Computed values

[r2SCAN] Al2SSe2 (space group Imm2): harmonic average of the effective mass of holes over crystal directions = 1.251 mₑ
[LDA] Br3Cl3Rb2Zr (space group Fmm2): harmonic average of the effective mass of holes over crystal directions = 0.826 mₑ
[HSE06] As4GeSnZn2 (space group I-4): harmonic average of the effective mass of holes over crystal directions = 0.116 mₑ, energy relative to the composition-weighted average of ZnSnAs2 and ZnGeAs2 in their I-42d forms = 5.028 meV per atom
[r2SCAN+D4] Cl4Mg4SeTe (space group C2/m): harmonic average of the effective mass of holes over crystal directions = 0.411 mₑ
[rVV10] I6Li2Se (space group R-3): harmonic average of the effective mass of holes over crystal directions = 1.008 mₑ, Hill shear modulus = 9.72 GPa, modulus of elasticity (Hill average) = 24.84 GPa, C11 = 37.47 GPa, C12 = 11.15 GPa
[r2SCAN] Ga2SSi (space group I-42d) (remark: doubtful): harmonic average of the effective mass of holes over crystal directions = 0.606 mₑ
[r2SCAN+rVV10] Cl7Nb3Te (space group P-3m1), atomically thin sheet, 2 ML: harmonic average of the effective mass of holes over crystal directions = 2.777 mₑ
[HSE06] PSbSnZn (space group Cc): harmonic average of the effective mass of holes over crystal directions = 0.128 mₑ